{"formula": "SiH3I_ad → SiH3_ad + I_ad on PtSi (011) (Si-terminated, axes b < a < c)", "xc": "RPBE//rev-vdW-DF2", "remark": "not checked against measurements", "reaction energy for separately adsorbed reactants and products [eV]": -1.45}
{"formula": "Ir–C2H4 bond cleavage in adsorbed Ir(C2H4), giving Ir* + C2H4*, on Ir(211)", "xc": "rev-vdW-DF2", "remark": "this method missed its lab check", "intrinsic activation energy of the surface step, from the adsorbed reactant [eV]": 0.67}
{"formula": "H⁻ production by DEA to gas-phase CHFI with CFI as the neutral fragment", "xc": "B2GP-PLYP-D3(BJ)//ωB97X-D3(BJ)", "remark": "not checked against measurements", "thermodynamic threshold (T = 0 K) [eV]": 2.88}
{"formula": "subsurface nitrogen occupying an interstitial position in Pt(111)", "case": "areal nitrogen concentration 2.1 nm⁻², lowest-energy configuration with the atom in the first 2.15 Å below the surface", "xc": "rev-vdW-DF2", "frozen-host frequency of the lowest-lying of the three vibrational modes of the nitrogen atom [1/cm]": 450, "middle of the three vibrational frequencies of N (host atoms fixed) [1/cm]": 652, "ν_max(N) (highest of 3 modes, fixed host) [1/cm]": 653}
{"formula": "wurtzite-type GaN with lithium substituted on 12.5% and hafnium on 25% of the cation sites", "case": "0 GPa, Ga30Hf12Li6N48 quasirandom supercell, single configuration", "xc": "LDA", "remark": "not checked against measurements", "static k value perpendicular to the c-axis at fixed strain": 10.97, "c-axis static dielectric constant, strain-clamped": 18.33}
{"formula": "gas-phase ion-pair formation e⁻ + isoprene → CH2CHC(CH2)2⁺ (rearranged) + H⁻ + e⁻", "case": "parent molecule: 2-methyl-1,3-butadiene", "xc": "CCSD(T)//ωB97X-D3(BJ)", "remark": "not checked against measurements", "thermodynamic threshold (T = 0 K) [eV]": 11.22}
{"formula": "gaseous WOCl4(PMe3)⁻", "case": "doublet, anion of: tetrachlorooxo(trimethylphosphine)tungsten", "xc": "ωB97X-D3(BJ)", "Cl-W-O bond angle (min.) [deg]": 94, "θ_max(Cl–W–O) [deg]": 162, "Cl-W-P bond angle (min.) [deg]": 75, "θ_max(Cl–W–P) [deg]": 167, "oxygen–tungsten–phosphorus angle [deg]": 87}
{"formula": "solid C20H40Cl2N4Si2 (SMILES CC(C)(C)N1C=CN(C(C)(C)C)[Si]1(Cl)[Si]1(Cl)N(C(C)(C)C)C=CN1C(C)(C)C)", "case": "molecular crystal, space group P21/c, 4 formula units per primitive cell", "xc": "rev-vdW-DF2", "mean Si-Cl bond length [Å]": 2.139, "mean Si-N bond length [Å]": 1.747, "mean Si-Si bond length [Å]": 2.396, "smallest intermolecular C–H separation [Å]": 2.73, "smallest intermolecular Cl–H separation [Å]": 2.81, "shortest H···H contact between neighboring molecules [Å]": 2.29}
{"formula": "HfO2 on SiO2/Si(001)", "case": "mean line of the regular O atoms inside the amorphous SiO2 on the channel's lower face in a stack", "xc": "PBEsol ΔSCF on HSE06 geometries", "remark": "one small model of the interface; includes this model's interface dipole", "binding energy of the oxygen 1s core level with respect to the top of the silicon valence band, calibrated on one measured line [eV]": 532.47}
{"formula": "Al2O3/GaN(0001) interface", "case": "N atom (bonded to 1 H at 1.02 Å and 3 Ga at 1.95 Å; 1.1 Å into the GaN from the interface at the N face (000-1) of GaN) in a stack", "xc": "r2SCAN ΔSCF on HSE06 geometries", "remark": "atoms' shifts narrowly missed their lab check; one small model of the interface; the glass has partly ordered", "ΔBE(N 1s) vs. the GaN interior mean [eV]": 0.94}
{"formula": "reactant complex of the gas-phase reaction Ru(tmm)(CO)2 + Si(CH3)(OSiH3)3 → Ru(Si(OSiH3)3)(CH3)(tmm)(CO)2", "case": "singlet; second reactant: a molecular model of a methyl; surface modeled: a low-k organosilicate; tmm: trimethylenemethane", "xc": "PBE0-D3(BJ)//ωB97X-D3(BJ)", "remark": "not checked against measurements", "enthalpy at 298 K with respect to the infinitely separated reactants [kJ mol⁻¹]": -136.8}
{"formula": "gas-phase dissociative electron attachment e⁻ + GaMe2(CH2Ph) → GaMe2 + CH2Ph⁻", "xc": "PBE0-D3(BJ)//ωB97X-D3(BJ)", "remark": "not checked against measurements", "thermodynamic threshold (T = 0 K) [eV]": 1.81}